First-principles data

With r2SCAN ΔSCF on r2SCAN+rVV10 geometries, we obtain for a C atom (in C9H24N3O3Zr; bonded to 3 H and N; one of 3 alike) of the adsorbed product of the step O-Zr(NEtMe)3* + O3 → O-Zr(NEtMe)2(NMeCHMe-OOOH)* (earlier: Zr(NEtMe)4 binds at O-H and loses NEtMe as HNEtMe) on SiO₂(101) (α-cristobalite, single SiOH: 4.9 nm⁻²) (surface coverage 0.61 nm⁻²) (remark: its lab check passed, but had no case like this; the product may have lower forms) a binding energy Eb of the carbon 1s level with respect to the vacuum level of the surface without adsorbates (calibrated to one measured line) of 290.70 eV.